Simulation summary

The 15 O atoms (those within 4 Å of the defect) at an O vacancy holding one H (charge -1; as H on metal; the missing O was bonded to 1 In, 2 Ga and 1 Zn; nearest metals Zn at 1.6 Å, In at 2.0 Å, Ga at 2.3 Å, In at 3.2 Å and Ga at 3.4 Å) in low-density non-crystalline InGaZnO4 (mass density 5.24 g/cm³) was studied in r²SCAN (remark: not checked against measurements; a learned potential made the glass; it may ionize in a larger cell; metals trap two of the electrons, and in HSE06 such forms are almost never as stable as charge +1; without the cell's charged background, about 0.2 eV higher per unit of positive charge), where its mean initial-state chemical shift in O 1s binding energy with respect to the same sites in the defect-free host equals -0.11 eV.